DFT results

| Compound | Space group | Case | Method | Q_Bader(Ca), q = -1 [e] |
|---|---|---|---|---|
| BiSbTe3 | #10 | calcium substitutional on bismuth, an ordered alloy | r²SCAN+rVV10 | 1.43 |